Computed values

crystal	case	method	remark	result
missing oxygen atom with 2 added hydrogen atoms near the interface of Al2O3 with the cation-terminated In0.5Ga0.5As(001) substrate	depth 0.1 Å in In0.5Ga0.5As from interface 1, upper cation-terminated In0.5Ga0.5As(001)/Al2O3 interface	HISS	one site in one model; a metastable level in HSE06; the same calculation in HSE06 missed its lab check	+1/0 CTL relative to the In0.5Ga0.5As VBM 0.07 eV
In on P's site near the interface of pseudomorphic In0.5Ga0.5As on InP(001)	8.1 Å into the InP from interface 1, at a site bonded to 4 In	TASK	one site in one model; one charge is only metastable; the same calculation in HSE06 missed its lab check	-1/-2 CTL relative to the In0.5Ga0.5As VBM 0.87 eV